DFT results

Crystal & Space group & Method & Formation energy from the elements [eV per atom] & measured \\
\hline
rock salt rubidium hydride & Fm-3m, No. 225 & r2SCAN meta-GGA & -0.25 & formation enthalpy = -52.3 kJ/mol (single crystal, 298 K) \\
defect chalcopyrite HgIn2Te4 & - & PBE0 & -0.44 & - \\
monoclinic potassium lead chloride (KPb2Cl5) & P21/c, No. 14 & vdW-DF2 & -1.68 & - \\
CeTe3 & Cmcm & r2SCAN+D4 & -1.19 & - \\